Calculations on the (100) surface of WFePt2 (I4/mmm) (3.8 Å film) with vdW-DF-C09 yield a WF of 4.88 eV.
With BEEF-vdW, we obtain for Zr4NbCN4 (Cm) a DOS within ~0.4 eV of EF of 0.361 states/eV per atom.
With r2SCAN, we obtain for chromium-site niobium in CrFeAs (P-62m) (site fraction 1/9) (remark: not the ground state; doubtful: it includes the strain energy of another functional's geometry) a substitution energy E_sub of -2.00 eV.
Calculations on Ti substituting for Nb in NbIr (P4/mmm) (1 in 16) with r2SCAN+SOC yield a DOS within ~0.4 eV of EF of 0.826 states/eV per atom.
With r2SCAN, we obtain for the (11-20) face of SrPdP (P63/mmc) (10.2 Å slab) a ⟨dNN⟩ of 2.607 Å, a film thickness measured between the outermost atomic centers of 8.284 Å and a closest atom–atom distance of 2.294 Å.
With r2SCAN, we obtain for silicon-site boron in TiSiC2 (P3m1) (site fraction 1/9) a lattice constant a of 3.212 Å, a cell length c of 5.132 Å, a mean dopant–neighbour distance over the 4 closest atoms of 1.782 Å and a lattice volume change on a per-atom basis of -1.708 %.
Calculations on the (110) face of CoPt2Ni (Pmm2) (8.6 Å slab) with LDA yield a WF of 5.53 eV.
With PBEsol, we obtain for MgZn3SSe3 (P3m1) a calculated band gap of 1.54 eV.
With HSE12s, we obtain for TaAu (P4/mmm) a calculated band gap of 0.00 eV.
With MEAM (force field), we obtain for the (001) face of CrCo (Pmma) (12.9 Å slab) a γ_surf of 1.83 J m-2.
Calculations on Pd4Ni2Ge2Si (Amm2) with PBEsol yield a calculated band gap of 0.00 eV.
With r2SCAN, we obtain for the (11-20) surface of Cd2Zn3S2Te3 (R3m) (4.2 Å film) a valence band maximum below the vacuum level of 5.85 eV.
Calculations on neutral oxygen in an interstitial position in HfTa5W6 (C2/m) (supercell size: 24 atoms) with mBEEF yield a DOS within ~0.4 eV of EF of 0.678 states/eV per atom.
Calculations on a neutral Ga vacancy (next to 10 Ga, 1 Sr and 3 Zn) in SrZn3Ga9 (P-1) (26-atom cell, from the pure elements) with r2SCAN (remark: doubtful: it includes the strain energy of another functional's geometry) yield an energy of formation of 0.12 eV.
With HSE06, we obtain for titanium-site niobium in TiMoSi (P31m) (site fraction 1/9) a DOS within ~0.4 eV of EF of 0.557 states/eV per atom.
With r2SCAN, we obtain for the (100) face of FrNaH2 (P4/nmm) (18.0 Å slab) a γ_surf of 0.24 J m-2.
Calculations on a neutral La interstitial in La3Pt4Ge4 (Immm) (33-atom cell, from the pure elements) with r2SCAN yield an energy of formation of 2.79 eV.
With MS-PBEl, we obtain for Nb2Pt2S7Br (Cm) (two solute atoms near each other) (remark: doubtful: the average over energy may be far from the value at the Fermi level itself, and can even change the other way) a DOS within ~0.4 eV of EF of 0.371 states/eV per atom.
With r2SCAN, we obtain for silver-site palladium (site 3 of 4) in Co3Ag2 (P3m1) (8.33% Pd-doped) a DOS within ~0.4 eV of EF of 0.695 states/eV per atom, a spin polarization near EF of -62.92 %, a net spin magnetic moment per cell of 33.98 μ_B and a largest on-site spin moment of 2.075 μ_B.
With PBEsol, we obtain for a neutral vacant silver site (site 4 of 4) in Ag7Al (P-1) (supercell size: 24 atoms) a DOS within ~0.4 eV of EF of 0.284 states/eV per atom.
With r2SCAN+rVV10, we obtain for tungsten-site molybdenum in WTi2VC4 (P-1) (site fraction 1/4) (remark: doubtful: it includes the strain energy of another functional's geometry) a substitution energy E_sub of 0.01 eV.
With mBEEF, we obtain for the (11-20) surface of CaAuP (P63/mmc) (4.2 Å film) a valence band maximum below the vacuum level of 4.25 eV.
With PBEsol, we obtain for Fe substituting for Co (next to 2 Co, 6 Ni and 4 Pt) in Co3Pt2Ni3 (P-4m2) (1 in 12) a DOS within ~0.4 eV of EF of 1.212 states/eV per atom, a spin polarization near EF of -54.06 %, a net spin magnetic moment per cell of 33.39 μ_B and a largest on-site spin moment of 2.853 μ_B.
With r2SCAN, we obtain for the (100) face of RbKSc2As2O (I4mm) (8.7 Å slab) a γ_surf of 0.84 J m-2.